Computed values

amorphous In-Ga-Zn oxide (In:Ga:Zn = 2:1:1), Ga atom (bonded to 4 O; to 5 O without the defect; 2.24 Å from the defect) at an O vacancy (charge 0; the missing O was bonded to 1 In and 2 Ga; nearest metals In at 1.6 Å, Ga at 1.7 Å, Ga at 2.2 Å, Zn at 3.4 Å and Zn at 3.5 Å)
functional: DFT (r2SCAN)
remark: not checked against measurements; a learned potential made the glass; with the core hole its sign may differ
initial-state Ga 1s core-level binding energy shift relative to the Ga average in the defect-free film: 0.56 eV
initial-state Ga 1s core-level binding energy shift relative to the same atom in the defect-free structure: 0.47 eV